First-principles data

formula & space group & case & method & remark & result \\
\hline
WN & #221 & carbon interstitial (C$_{i}$), most stable position, C coordination: 6 W & DFT-r2SCAN & rough, from a coarse k-mesh & Ω$_{rel}$ 4.1 Å³ \\
alpha-Al$_2$O$_3$ & - & zinc–fluorine defect pair (Zn$_{Al}$–F$_{O}$), minimum-energy configuration at every charge state & HSEsol & not checked against measurements & relaxation volume in charge state -2 with the Fermi level at the valence band maximum 11.2 Å³; relaxation volume in charge state -2 with the Fermi level at the conduction band minimum -4.6 Å³; linear strain dependence of the formation energy under in-plane biaxial tension on (001), defect charge -2, Fermi level pinned at the valence band edge -495 meV/%; dE_f/dε for uniaxial stress ∥ [100] (ε > 0 in tension, q = -2, E$_F$ = E$_{VBM}$, min. over orientations) -211 meV/%; max ∂E$_{form}$/∂ε for [100] uniaxial stress, tension positive, maximum taken over orientations, charge state q = -2, ε$_F$ = VBM -152 meV/% \\
4H-SiC & - & titanium–chlorine defect pair (Ti$_{Si}$–Cl$_{C}$), minimum-energy configuration at every charge state & DD-r2SCAN & not checked against measurements & relaxation volume in charge state +2 with the Fermi level at the valence band maximum 15.3 Å³; relaxation volume in charge state +2 with the Fermi level at the conduction band minimum 16.2 Å³; linear strain dependence of the formation energy under in-plane biaxial tension on (001), defect charge +2, Fermi level pinned at the valence band edge -614 meV/%; dE_f/dε for uniaxial stress ∥ [100] (ε > 0 in tension, q = +2, E$_F$ = E$_{VBM}$, min. over orientations) -251 meV/%; max ∂E$_{form}$/∂ε for [100] uniaxial stress, tension positive, maximum taken over orientations, charge state q = +2, ε$_F$ = VBM -233 meV/% \\
c-Si & - & chlorine–bismuth defect pair (Cl$_{i}$–Bi$_{Si}$), minimum-energy configuration at every charge state & DFT-HSE06 & - & Ω$_{rel}$ at q = 0 32.5 Å³; lower bound over defect orientations of the formation energy change per unit tensile biaxial strain in the (001) plane, defect charge 0 -261 meV/%; largest (most positive or least negative) strain derivative of the formation energy among defect orientations, (001) biaxial tension, q = 0 -228 meV/%; strain sensitivity of the defect formation energy under [110] uniaxial tensile stress, signed minimum over orientations (q = 0) -174 meV/%; strain derivative of the defect formation energy for uniaxial stress along [110] (tensile strain positive), charge state 0, maximum over defect orientations -65 meV/% \\
monoclinic HfO$_2$ & #14 & tantalum–carbon defect pair (Ta$_{Hf}$–C$_{O}$), minimum-energy configuration at every charge state & DFT-r2SCAN & not checked against measurements & relaxation volume in charge state +2 with the Fermi level at the valence band maximum 0.2 Å³; relaxation volume in charge state +2 with the Fermi level at the conduction band minimum 2.0 Å³ \\
2H-AlN & - & zirconium–zirconium defect pair (Zr$_{Al}$–Zr$_{Al}$), minimum-energy configuration at every charge state & DFT-r2SCAN & not checked against measurements & relaxation volume in charge state -1 with the Fermi level at the valence band maximum 19.3 Å³; relaxation volume in charge state -1 with the Fermi level at the conduction band minimum 12.5 Å³; linear strain dependence of the formation energy under in-plane biaxial tension on (001), defect charge -1, Fermi level pinned at the valence band edge -687 meV/%; dE_f/dε for uniaxial stress ∥ [100] (ε > 0 in tension, q = -1, E$_F$ = E$_{VBM}$, min. over orientations) -276 meV/%; max ∂E$_{form}$/∂ε for [100] uniaxial stress, tension positive, maximum taken over orientations, charge state q = -1, ε$_F$ = VBM -229 meV/% \\
monoclinic ZrO$_2$ & #14 & vacancy–niobium defect pair (v$_{Zr}$–Nb$_{Zr}$), minimum-energy configuration at every charge state & DD-r2SCAN & not checked against measurements & relaxation volume in charge state -3 with the Fermi level at the valence band maximum 4.4 Å³; relaxation volume in charge state -3 with the Fermi level at the conduction band minimum 3.5 Å³; linear strain dependence of the formation energy under in-plane biaxial tension on (001), defect charge -3, Fermi level pinned at the valence band edge -165 meV/%; strain derivative of the defect formation energy under uniaxial tension along [100], charge state -3, Fermi level at the VBM -144 meV/% \\
ordered Hf$_{0.5}$Zr$_{0.5}$O$_2$ & #7 & tungsten–lanthanum defect pair (W$_{Hf}$–La$_{Hf}$), ordered phase of the alloy, minimum-energy defect configuration at each q & DD-r2SCAN & not checked against measurements & relaxation volume in charge state +1 with the Fermi level at the valence band maximum 9.4 Å³; relaxation volume in charge state +1 with the Fermi level at the conduction band minimum 11.5 Å³; linear strain dependence of the formation energy under in-plane biaxial tension on (001), defect charge +1, Fermi level pinned at the valence band edge -202 meV/%; strain derivative of the defect formation energy under uniaxial tension along [100], charge state +1, Fermi level at the VBM -86 meV/% \\
wurtzite GaN & - & beryllium–arsenic defect pair (Be$_{Ga}$–As$_{N}$), minimum-energy configuration at every charge state & DFT-HSE06 & not checked against measurements & Ω$_{rel}$ at q = 0 8.6 Å³; dE_f/dε for biaxial strain in the (001) plane, tension positive, q = 0 -140 meV/%; strain sensitivity of the defect formation energy under [100] uniaxial tensile stress, signed minimum over orientations (q = 0) -58 meV/%; strain derivative of the defect formation energy for uniaxial stress along [100] (tensile strain positive), charge state 0, maximum over defect orientations -42 meV/% \\
wurtzite ZnO & P63mc & Rh on Zn's site, in its lowest form at each charge & DFT-HSE06 & not checked against measurements & Ω$_{rel}$ at q = 0 5.6 Å³; dE_f/dε for biaxial strain in the (001) plane, tension positive, q = 0 -56 meV/%; strain coefficient of the formation energy for uniaxial stress along [100], tension positive, charge state q = 0 -16 meV/% \\
beta-Ga$_2$O$_3$ & - & zirconium–lithium defect pair (Zr$_{Ga}$–Li$_{Ga}$), minimum-energy configuration at every charge state & DD-r2SCAN & not checked against measurements & relaxation volume in charge state +1 with the Fermi level at the valence band maximum 10.8 Å³; relaxation volume in charge state +1 with the Fermi level at the conduction band minimum 18.0 Å³ \\
ZB InP & - & vacancy–beryllium defect pair (v$_{P}$–Be$_{In}$), minimum-energy configuration at every charge state & DFT-r2SCAN & - & relaxation volume in charge state +2 with the Fermi level at the valence band maximum 3.7 Å³; relaxation volume in charge state +2 with the Fermi level at the conduction band minimum 31.1 Å³; linear strain dependence of the formation energy under in-plane biaxial tension on (001), defect charge +2, Fermi level pinned at the valence band edge -14 meV/%; dE_f/dε for uniaxial stress ∥ [110] (ε > 0 in tension, q = +2, E$_F$ = E$_{VBM}$, min. over orientations) -20 meV/%; max ∂E$_{form}$/∂ε for [110] uniaxial stress, tension positive, maximum taken over orientations, charge state q = +2, ε$_F$ = VBM 6 meV/% \\
HfSiO$_4$ & #141 & gold interstitial (Au$_{i}$), at the energy minimum of the migration path & DFT-r2SCAN & a rival form or path lies close; not checked against measurements & relaxation volume in charge state -1 with the Fermi level at the valence band maximum 15.1 Å³; relaxation volume in charge state -1 with the Fermi level at the conduction band minimum 11.1 Å³ \\
zinc-blende CdTe & F-43m & vacancy of Cd next to a vacancy of Te, in its lowest form at each charge & DFT-r2SCAN & not checked against measurements & relaxation volume in charge state +2 with the Fermi level at the valence band maximum 24.7 Å³; relaxation volume in charge state +2 with the Fermi level at the conduction band minimum 50.2 Å³; lowest (most negative or least positive) strain derivative of the formation energy among defect orientations, (001) biaxial tension, charge state +2, Fermi level at the valence band maximum -68 meV/%; biaxial strain coefficient of the defect formation energy ((001) plane, tensile positive), highest value over all orientations, charge state +2, Fermi energy at the valence-band edge 14 meV/%; dE_f/dε for uniaxial stress ∥ [110] (ε > 0 in tension, q = +2, E$_F$ = E$_{VBM}$, min. over orientations) -42 meV/%; max ∂E$_{form}$/∂ε for [110] uniaxial stress, tension positive, maximum taken over orientations, charge state q = +2, ε$_F$ = VBM 23 meV/% \\
α-quartz SiO$_2$ & - & vacancy–sulfur defect pair (v$_{Si}$–S$_{O}$), minimum-energy configuration at every charge state & DFT-r2SCAN & not checked against measurements & relaxation volume in charge state +2 with the Fermi level at the valence band maximum -2.6 Å³; relaxation volume in charge state +2 with the Fermi level at the conduction band minimum 27.2 Å³; linear strain dependence of the formation energy under in-plane biaxial tension on (001), defect charge +2, Fermi level pinned at the valence band edge 7 meV/%; dE_f/dε for uniaxial stress ∥ [100] (ε > 0 in tension, q = +2, E$_F$ = E$_{VBM}$, min. over orientations) -33 meV/%; max ∂E$_{form}$/∂ε for [100] uniaxial stress, tension positive, maximum taken over orientations, charge state q = +2, ε$_F$ = VBM 46 meV/% \\